DFT results

crystal  space group  system  experiment  functional  remark  result
tetragonal NbRuBa<sub>2</sub>O<sub>6</sub>  No. 123  +3% biaxial strain in (110), no Poisson relaxation  -  SevenNet-l3i5 (machine-learned potential)  -  strain energy 25.66 meV per atom; mean biaxial stress (tension positive) 9.197 GPa
tetragonal ZnMgCl<sub>4</sub>  No. 115  uniaxial strain ε = -1% along [110]  -  HSE06@PBE  -  calculated band gap 5.64 eV
CsRbMg2Cl6  P-6m2  -3% biaxial strain in the (0001) plane  -  PBE  -  strain energy 6.647 meV per atom; mean biaxial stress (tension positive) -1.194 GPa
trigonal Ga<sub>5</sub>InSbAs<sub>5</sub>  No. 156  +2% biaxial strain parallel to (0001)  -  r2SCAN  -  strain energy 8.225 meV per atom; mean biaxial stress (tension positive) 2.686 GPa
orthorhombic Zn<sub>3</sub>CdO<sub>4</sub>  No. 38  -  -  MACE-MPA-0 (machine-learned potential)  without LO-TO splitting  highest phonon wavenumber at q = 0 (without LO–TO splitting) 515 cm⁻¹
rock-salt cadmium sulfide  No. 225  -  CdS (P63mc): Young's modulus = 42 GPa; CdS (hexagonal, P63mc): shear modulus = 15 GPa (polycrystal, 293 K)  PBE  -  Voigt–Reuss–Hill shear modulus 34.02 GPa; Young's modulus E in the Hill approximation 88.19 GPa; C<sub>11</sub> 119.4 GPa; C<sub>12</sub> 48.55 GPa; C<sub>44</sub> 33.11 GPa
monoclinic Al<sub>2</sub>In<sub>3</sub>As<sub>5</sub>  No. 8  -0.75% biaxial strain parallel to (001)  -  PBEsol  -  strain energy 0.953 meV per atom; mean biaxial stress (tension positive) -0.778 GPa
trigonal AlNO<sub>4</sub>  No. 152  -  -  PBE  doubtful: it includes the strain energy of another functional's geometry  ΔH<sub>f</sub> -0.92 eV per atom